Crystal & Symmetry & System & Method & Remark & Result & experimental value \\
\hline
Hf3InN & Cmcm & - & DFT-PBEsol & - & density of states within about 0.4 eV of the Fermi level 0.500 states/eV per atom & - \\
rhombohedral LuGaAl$_2$Se$_6$ & R3m & - & AK13 & - & hole mass (harmonic mean over directions) 0.736 m_e & - \\
monoclinic Rb$_2$HOBr & P2$_1$/m & - & DSH & - & theoretical smallest direct gap 7.566 eV & - \\
cubic Ba$_4$Zr$_3$PbO$_{12}$ & Im$\bar{3}$m & - & DFT-PBEsol & without LO-TO splitting & highest zone-center phonon frequency 759 cm⁻¹ & - \\
hexagonal ZrTe & P$\bar{6}$m2 & - & DFT-HSE06 & - & density of states within about 0.2 eV of the Fermi level 0.096 states/eV per atom & - \\
hexagonal SrMgAl$_4$ & P6/mmm & uniaxially strained by -2% along [11$\bar{2}$0] & SCAN & doubtful: the k-mesh, or the interpolation on it, may be too coarse & energy relative to the unstrained cell 0.871 meV/atom; uniaxial stress, positive in tension -1.433 GPa & - \\
monoclinic NbAs$_2$ & C2/m & +1.5% equibiaxial strain in (001) & PET-OMat-S+D3(BJ) (machine-learned potential) & - & lowest optical phonon at the zone centre (negative if imaginary) 122.4 cm⁻¹ & - \\
monoclinic AlBN$_2$ & Cm & +1% equibiaxial strain in (010) & rev-vdW-DF2 & - & longest distance from Al to its first shell of neighbours 2.144 Å; strain normal to the (010) plane -0.199 % & - \\
tetragonal LaBiO$_2$Br$_2$ & P4mm & - & PET-OMAD-S (machine-learned potential) & doubtful: it relaxed to a cell whose proportions differ from the given one's by over 8% & elastic constant C44 1.07 GPa; Poisson's ratio (Hill average) 0.331; longitudinal speed of sound in a polycrystal 3.167 km/s; transverse speed of sound in a polycrystal 1.591 km/s; elastic Debye temperature 188.2 K & - \\
trigonal Al$_3$PSb$_2$ & P3m1 & uniaxially strained by -0.8% along [0001] & DFT (LDA) & - & theoretical smallest direct gap 0.195 eV & - \\
L12 MnNi3 & Pm-3m & -1% uniaxial strain along [110] & MEAM (force field) & - & energy relative to the unstrained cell 0.726 meV/atom; uniaxial stress, positive in tension -2.089 GPa & - \\
baddeleyite-type TiO$_2$ & - & under +4.5% shear between [100] and [010] & DFT-HSE06 & - & theoretical band gap 3.84 eV & unstrained TiO2 (phase not stated): band gap 2.9 eV \\